First-principles data

compound	symmetry	functional	remark	result
scandium bismuth oxide Sc₂BiO₂	I4/mmm, tetragonal	r2SCAN meta-GGA	without LO-TO splitting	highest zone-center phonon 591 cm-1
VCo₃Ga₄ intermetallic	P4/mmm, tetragonal	DFT (PBEsol)	without LO-TO splitting	highest zone-center phonon 279 cm-1
ZrTa3Si2Ge2Te4	Fmm2	HSE06+D3(BJ)	-	calculated band gap 0.00 eV
Ca₂GeMg₂Si	Pmc2₁, orthorhombic	DFT (PBEsol)	-	lowest optical phonon at the zone centre (negative if imaginary) 101.0 cm⁻¹
Ca2Mg2SnGe	Imma	DFT-LDA	-	energy of mixing from CaMgSn and CaMgGe in the P4/nmm structure 12.44 meV/atom
TaNbNi₂ intermetallic	P4/mmm, tetragonal	DFT-LDA	-	formation energy -0.19 eV/atom
Na2AgBi	Cmcm	mBJ	-	electron effective mass 0.21 m_e
Sc6In3PN2	C2/m	DFT (PBEsol)	-	bulk modulus 93 GPa